Calculated properties

Within PBE+D3(BJ), the point defect Ge_As in ordered AlP0.5As0.5 (P-4m2, tetragonal) (1 in 8) (remark: doubtful: it includes the strain energy of another functional's geometry) is found to have a substitution energy E_sub of 2.0 eV. Within PBE, CsScBr2Cl (P4/mmm, tetragonal) is found to have a ΔEf of -1.8 eV per atom. Within PBE, a neutral In interstitial in In6Al (C2/m) (35-atom cell) is found to have an electronic density of states near the Fermi level (within about 0.4 eV) of 0.443 states/eV per atom. LiNbO3-type MnSnO3 was studied in PBEsol (remark: not the ground state; doubtful: the average over energy may be far from the value at the Fermi level itself, and can even change the other way), where its electronic density of states near the Fermi level (within about 0.4 eV) equals 0.124 states/eV per atom and its spin polarisation in the vicinity of the Fermi level equals 71.44 %.